Computed values

ωB97X-D3(BJ) run on the product complex of the gas-phase protolysis Rh(CH2CHCH2)(CO)2 + CH3CH2OH → Rh(CH3CH2O)(CO)2 + CH3CHCH2, singlet finished: separation of the hydrogen and carbon atoms between which the reaction forms a bond = 1.10 Å, Mayer bond order (MBO) of the H–C bond created during the reaction = 0.96
ωB97X-D3(BJ) run on reactant complex (RC) of the protolysis Ga(CH3)3(g) + CH3SH(g) → Ga(CH3S)(CH3)2(g) + CH4(g), spin-zero state finished: separation of the hydrogen and carbon atoms between which the reaction forms a bond = 3.23 Å, Mayer bond order (MBO) of the H–C bond created during the reaction = 0.00
ωB97X-D3(BJ) run on transition state of the gas-phase protolysis Ti(CH3)2Cp2 + CH3OH → Ti(CH3O)(CH3)2Cp + CpH, along the singlet reaction coordinate finished: d(H–C) of the forming bond = 1.39 Å, MBO(H···C) for the bond being formed = 0.50
ωB97X-D3(BJ) run on transition state of the gas-phase protolysis RuCp2 + CH3SH → Ru(CH3S)Cp + CpH, along the singlet reaction coordinate finished: d(H–C) of the forming bond = 1.38 Å, MBO(H···C) for the bond being formed = 0.45
ωB97X-D3(BJ) run on reactant complex of the gas-phase reaction Ru(C2H5)Cp(CO)2 + SiF(OH)(OSiH3)2 → Ru(OSiF(OSiH3)2)Cp(CO)2 + C2H6, singlet; second reactant: a molecular model of a silanol beside a fluoride; surface modeled: silica finished: separation of the hydrogen and carbon atoms between which the reaction forms a bond = 2.57 Å, Mayer bond order (MBO) of the H–C bond created during the reaction = 0.00
ωB97X-D3(BJ) run on the transition state of the gas-phase protolysis Ni(CH2CHCH2)Cp + CH3C(O)OH → Ni(CH2CHCH2)(CH3C(O)O) + CpH, singlet path finished: d(H–C) of the forming bond = 1.41 Å, MBO(H···C) for the bond being formed = 0.48
ωB97X-D3(BJ) run on product complex of the gas-phase silylation NiCp(NO) + SiH4 → Ni(SiH3)(NO) + CpH, spin-zero state (remark: spin-contaminated) finished: separation of the hydrogen and carbon atoms between which the reaction forms a bond = 1.10 Å, Mayer bond order (MBO) of the H–C bond created during the reaction = 0.94